r2SCAN+rVV10 run on Pu2YLi3Te6 (C2/m) finished: average volume per atom = 29.3 Å^3/atom
r2SCAN run on Ga2Au10Sr (Fmmm) finished: average volume per atom = 19.1 Å^3/atom
r2SCAN run on Co3Ni3Se8 (R-3m) finished: average volume per atom = 17.1 Å^3/atom
r2SCAN run on NiPtIn4 (P4/mmm) finished: average volume per atom = 20.7 Å^3/atom
r2SCAN run on PdRhZr (Cmmm) finished: average volume per atom = 16.3 Å^3/atom
r2SCAN+rVV10 run on La4Sb2N (I4/mmm) finished: average volume per atom = 29.3 Å^3/atom
r2SCAN+U+rVV10 run on MnHCl3 (P-1) finished: average volume per atom = 20.7 Å^3/atom
r2SCAN+rVV10 run on YTbK2Te4 (P2/m) finished: average volume per atom = 35.0 Å^3/atom
r2SCAN run on Ta5HfB4 (P4/m) finished: average volume per atom = 12.8 Å^3/atom
r2SCAN run on Ir2Rh6Mo (C2/m) finished: average volume per atom = 14.0 Å^3/atom
r2SCAN+U run on RbFeTc2O8 (P-3m1) finished: average volume per atom = 17.6 Å^3/atom
r2SCAN run on PdPt4S8 (R-3m) finished: average volume per atom = 19.6 Å^3/atom